Calculated properties

formula, system, theory, remark, "binding energy of occupied level 37 (counted from the highest, with levels of like energy grouped) [eV]", "binding energy of occupied level 38 (counted from the highest, with levels of like energy grouped) [eV]", "binding energy of occupied level 39 (counted from the highest, with levels of like energy grouped) [eV]", "binding energy of occupied level 40 (counted from the highest, with levels of like energy grouped) [eV]", "binding energy of occupied level 41 (counted from the highest, with levels of like energy grouped) [eV]", "binding energy of occupied level 42 (counted from the highest, with levels of like energy grouped) [eV]"
gaseous Co(iPr-amd)2, "name: bis(N,N'-diisopropylacetamidinato)cobalt", G0W0@ωB97X-D3(BJ)//ωB97X-D3(BJ), not checked against measurements, 16.0, 16.4, 17.1, 18.5, 19.8, 22.0